Simulation summary

* orthorhombic In8P5As2Sb (Amm2, orthorhombic), neutral vacant P site (site 1 of 2), 32-site supercell, all Δμ = 0 relative to the elemental phases: r2SCAN (remark: doubtful) defect formation enthalpy ΔHf 2.76 eV
* tetragonal TiTaGe (I4/mmm, tetragonal): PET-OMat-S (machine-learned potential) atomic volume 17.3 Å³/atom
* orthorhombic Ca2GeTe3 (Immm, orthorhombic): LDA calculated bandgap 1.11 eV
* tetragonal tantalum phosphide (I41md, tetragonal), Te atom occupying a P lattice site, 1/18 substitution: PBEsol substitutional energy 2.74 eV